{"compound": "bare MgO(100)", "system": "Br atom (bonded to Mg of the surface; accepting an H bond from O) of reacted HBr (split into Br (on Mg) and H (on O)), coverage 0.71 per nm²", "method": "r2SCAN+rVV10", "remark": "other products may be lower", "bromine–magnesium bond distance to the surface [Å]": 2.68, "r(H···A) as hydrogen-bond acceptor from O–H [Å]": 2.06, "Δz above the uppermost heavy atom of the adsorbate-free surface [Å]": 2.7}